| Formula | Symmetry | Case | Theory | Remark | Result |
|---|---|---|---|---|---|
| polar orthorhombic (Pca21) Hf0.5Zr0.5O2 with Mg on 6.25% of the cation sites and Nb on 12.5% of the cation sites | - | stress-free, one quasi-random Hf13Zr13Nb4Mg2O64 cell, uniform polarization reversal with oxygen crossing the cation planes, through Pbcm | HSE06 on r²SCAN+rVV10 geometries | not checked against measurements | activation barrier for ferroelectric switching 172.1 meV per formula unit |
| clean (111) surface of rhodium | - | loss peak (mostly the Rh-H stretch of RhH bonded to 9 Rh and Si) in the infrared difference spectrum (after less before, reacting groups only, field normal to the surface, 20 cm-1 line width) of the step SiH2Cl* → SiH2* + Cl* (earlier: SiH2Cl2 dissociates at its bond to Cl), slab model with a cell area of 1.0 nm² | r²SCAN+rVV10 | not checked against measurements; the product may have lower forms | equivalent single-line IR intensity of the bleach (peak-height basis, per cell) 3.9 km/mol |
| gaseous Y(tBu)Cl2 | - | name: (tert-butyl)dichloroyttrium | G0W0@ωB97X-D3(BJ)//ωB97X-D3(BJ) | not checked against measurements | ionization energy of occupied level 13, counted from the highest, degenerate levels grouped 23.1 eV; ionization energy of occupied level 14, counted from the highest, degenerate levels grouped 23.6 eV; ionization energy of occupied level 15, counted from the highest, degenerate levels grouped 25.3 eV; ionization energy of occupied level 16, counted from the highest, degenerate levels grouped 33.0 eV |
| gaseous MoCp2 | - | name: bis(cyclopentadienyl)molybdenum | B2GP-PLYP-D3(BJ)//ωB97X-D3(BJ) | this method's mean absolute error is over its lab check's limit | EA_ad 0.76 eV |
| lone V ad-atom on W(100) | - | - | transition-state theory on PBEsol with r²SCAN+rVV10's prefactor | the same calculation in r2SCAN+rVV10 missed its lab check on barriers | site-to-site jump frequency per path along the easiest direction at 25 °C 1.8e-10 s⁻¹; site-to-site jump frequency per path along the easiest direction at 100 °C 6.5e-06 s⁻¹; site-to-site jump frequency per path along the easiest direction at 250 °C 1.0 s⁻¹; site-to-site jump frequency per path along the easiest direction at 400 °C 760 s⁻¹ |
| interstitially incorporated Ru in amorphous GeSe | - | in charge state +3, E$_F$ = (E$_{VBM}$ + E$_{CBM}$)/2, averaged over the most favourable site per cell | PBEsol on r²SCAN geometries | not checked against measurements; a learned potential made the glass; charge or spin leaves the guest in some cells | solution energy referenced to bulk Ru 0.58 eV; solution energy relative to an isolated Ru atom -7.18 eV |
| m-HfO$_2$($\bar{1}$11) chlorinated to 9.2 Cl per nm² | - | reaction Hf(CNCH3)2* + 4 Cl* → Hf vacancy + HfCl4(CNCH3)2(g) at a top Hf atom (originally bonded to 4 O and 3 Cl), in-plane supercell area: 1.31 nm2 | RPBE//r²SCAN+rVV10 | not checked against measurements; a state may be metastable; includes the strain of a crowded layer; may include a rearrangement of the surface | energy required for desorption of the etch product -1.04 eV |
| second intermediate in the aqueous cleavage of the Ti-O bond of TiF3-OSi(OH)3 (a cluster model of a silicate of Ti) by H2O2 (keeping its O-O bond) | - | 3 further explicit waters, etchant at 1 mol/L, a path on which the metal first binds the new group; at this point: with the bond whole and a new group other than water on the metal | ωB97M-V/SMD//B3LYP-D4 | - | Wiberg index of the scissile Ti–O bond to the leaving group 0.94; q$_{IAO}$(central Ti) 1.64 e; IAO charge on the leaving O -0.88 e |
| amorphous In-Ga-Zn oxide (In:Ga:Zn = 3:2:1) | - | In atom (bonded to 5 O; to 6 O without the defect; 2.97 Å from the defect) at an O vacancy with two H 2.1 and 4.1 Å away (charge +2; as one H on metal and a hydroxyl; the missing O was bonded to 1 In and 2 Ga; the metals nearest to the vacant site are Ga at 2.4 Å, In at 2.5 Å, Ga at 2.6 Å, In at 3.2 Å and In at 3.3 Å) | HSE06 on r²SCAN geometries | such values missed their lab check, which had only other elements; a learned potential made the glass | ¹¹⁵In nuclear quadrupole coupling constant (C_Q) 193 MHz |
| Si(110) with one H on every top Si atom and 3.2 per nm² of further H added | - | recoil ejection of H from the surface, H recoil perpendicular to and away from the surface, outermost site, 1 H–Si surface bond, cell area 1.25 nm², 0 K | PBEsol on r²SCAN geometries | the same calculation in r2SCAN missed its lab check on differences between elements' cohesive energies | neutral H removal energy at frozen geometry 3.84 eV |
| SiH$_4$ on the Si-terminated (110) surface of Mo$_3$Si precovered with 6.7 I/nm² | - | periodic surface cell of 1.35 square nanometres | r²SCAN+rVV10//rev-vdW-DF2 | the same calculation in rev-vdW-DF2 missed its lab check on clean surfaces; an adsorbed state may be short-lived | E$_{ads}$ (negative if bound) -0.20 eV |
| adsorbed AlCl₃I → adsorbed AlCl₂I + adsorbed Cl on η2-CuAl(001) with Al/Cu termination, lattice axes labelled so that b < c < a | - | - | rev-vdW-DF2 | - | d(Al–Cl) at the transition state for the bond being cleaved 2.88 Å; magnitude of the imaginary vibrational wavenumber at the saddle point, slab kept rigid 35 cm^-1; net QTAIM charge on the adsorbate in the transition state -1.25 e; ZPE difference between transition state and initial state 0.00 eV |
| gaseous InCl3(PH3) | - | name: trichloro(phosphine)indium | binary-encounter-Bethe (BEB) theory on G0W0 levels//ωB97X-D3(BJ) | not checked against measurements | total electron-impact ionization cross section at 100 eV 18.2 Å²; total electron-impact ionization cross section at 200 eV 14.2 Å²; total electron-impact ionization cross section at 500 eV 8.31 Å²; total electron-impact ionization cross section at 1000 eV 5.04 Å² |
| wurtzite GaN | P63mc | Li on Ga's site next to O on N's site, charge 0, spin 1/2, about Cs symmetry, nucleus: N with 3 Ga at 1.94 Å, with the most spin | PBEsol on HSE06 geometries | - | a$_{iso}$(¹⁴N) 16.0 MHz; ¹⁴N dipolar HFCC A$_{dip}$ (A∥ = A$_{iso}$ + 2A_dip) 23.6 MHz; ¹⁴N quadrupole coupling constant e²qQ/h 1.98 MHz; local spin population from Voronoi analysis 0.514 electrons |
| cubic indium(III) oxide | - | point defect Cu$_{\mathrm{i}}$, charge state +1 | r²SCAN + T-matrix | not checked against measurements; the defect's scattering is probably a little low; a charged defect's resonance can depend on the cell's size; rough, as an atom is too loosely held to be harmonic | lowest resonant phonon-scattering frequency, sharp or broad, from the scattering phase shifts 1.3 THz |
| amorphous oxide with a metal composition of In:Ga:Zn = 2:1:1 | - | In atom (neighbours O at 2.10, 2.19, 2.20, 2.21 and 2.28 Å; H at 2.01 Å; nearest metal Zn at 3.17 Å; 2.01 Å from the defect) at an O vacancy holding one H (charge 0; as H on metal; the missing O was bonded to 3 In and 1 Zn; nearest metals In at 2.0 Å, In at 2.1 Å, In at 2.4 Å, Zn at 2.5 Å and Zn at 3.5 Å) | HSE06 on r²SCAN geometries | not checked against measurements; a learned potential made the glass; it may ionize in a larger cell; this method's Ga and In couplings were 30 to 70% too small in two measured radicals; the isotropic part lacks core polarization; this form is never the stable one in HSE06 | ¹¹⁵In Fermi contact hyperfine coupling 712 MHz; principal ¹¹⁵In hyperfine coupling constant of least magnitude 683 MHz; ¹¹⁵In hyperfine coupling tensor principal component (intermediate in magnitude) 687 MHz; A$_{max}$(¹¹⁵In) (hyperfine principal value of largest magnitude) 766 MHz |